Calculated properties

crystal  symmetry  theory  result
yttrium cobalt boride Y2Co7B3  P6/mmm  r²SCAN  d ln M/d ln V 1.08; bulk modulus of elasticity 190 GPa
scandium chromium gallium germanide ScCr6GaGe5  Pm  r²SCAN  Fermi-level DOS projected onto Sc 3d orbitals (per eV per Sc atom) 0.35; Fermi-level DOS projected onto Cr 3d orbitals (per eV per Cr atom) 0.41; Fermi-level DOS projected onto Ga 4s orbitals (per eV per Ga atom) 0.040; Fermi-level DOS projected onto Ga 4p orbitals (per eV per Ga atom) 0.18; Fermi-level DOS projected onto Ge 4s orbitals (per eV per Ge atom) 0.020; Fermi-level DOS projected onto Ge 4p orbitals (per eV per Ge atom) 0.12